First-principles data

Hf2 O1 Ti2 (space group P-3m1, #164), lattice fixed to that of Hf2Zr2O | HISS | frequency of the lowest Γ-point optical mode (negative values denote imaginary frequencies) 60.15 cm-1
Cs1 I2 Rb1 Se6 (space group Pm, #6) | GGA-PBEsol | calculated VBM–CBM gap 0.00 eV
Cd1 Pb1 S4 Sn2 (space group P2/m, #10) | MACE-MPA-0 (machine-learned potential) | bulk modulus B0 57 GPa
Cd5 S1 Se5 Zn1 (space group R3, #146), +1% equibiaxial strain in (0001) | Stillinger-Weber (force field) | atomic volume 26.7 Å³ per atom
Nb1 Pt3 (space group Pm-3m, #221) | r2SCAN meta-GGA | mean density of states in a window of roughly ±0.4 eV centred on EF 1.104 states/eV per atom | highest zone-center phonon frequency of the computed cell 165.4 cm-1
Co1 Ni1 O2 Te2 (space group P4mm, #99), -2.4% equibiaxial strain in (001) | TASK | mean density of states in a window of roughly ±0.2 eV centred on EF 0.599 states/eV per atom | spin polarization near EF 6.49 % | maximum spin magnetic moment on a single atom 2.255 μB
In3 S2 Sc2 Te4 Y1 (space group C2, #5) | HLE17 | directionally averaged hole effective mass (harmonic mean) 0.429 m₀
Al1 O4 W1 (space group Cmmm, #65), +2% equibiaxial strain in (001) | r2SCAN meta-GGA | frequency of the lowest Γ-point optical mode (negative values denote imaginary frequencies) 180.4 cm-1
Mg2 S1 Se4 Te1 Zn4 (space group C2/m, #12) | PET-MAD-S 1.6 (machine-learned potential) | shear modulus (VRH average) 37.20 GPa | modulus of elasticity (Hill average) 94.54 GPa | ν (Hill average) 0.271 | polycrystalline longitudinal sound velocity 4.651 km s⁻¹ | polycrystalline transverse sound velocity 2.607 km s⁻¹ | Debye temperature ΘD from the average sound velocity 319.0 K
beta-TeO3, +1.6% biaxial strain in (10-10), no Poisson relaxation | r2SCAN meta-GGA | calculated minimum direct band gap 1.695 eV
Ge1 Zr1 (space group Cmcm, #63), +3% biaxial strain in (001), no Poisson relaxation | HSE12 (remark: without LO-TO splitting) | top zone-centre optical mode 241 cm-1
Au1 Li1 P2 (space group C2/m, #12) | r2SCAN meta-GGA | b-axis length 3.253 angstrom | unit cell dimension c 5.648 angstrom | density 5.787 g cm⁻³ | mean nearest-neighbor separation 2.357 angstrom | conventional unit-cell parameter β 115.7 °
Cd1 Hg3 Se5 Zn1 (space group Imm2, #44) | PET-OMAD-S (machine-learned potential) | formation enthalpy -0.36 eV per atom
Ag3 Ga1 La2 (space group Cm, #8) | r2SCAN+SOC | mean density of states in a window of roughly ±0.2 eV centred on EF 0.655 states/eV per atom
Ag1 Cl4 Li3 (space group R3m, #160), +2% equibiaxial strain in (0001) | BLYP | atomic volume 25.1 Å³ per atom
Hg1 S3 Zn2 (space group Imm2, #44) | r2SCAN meta-GGA | atomic volume 21.5 Å³ per atom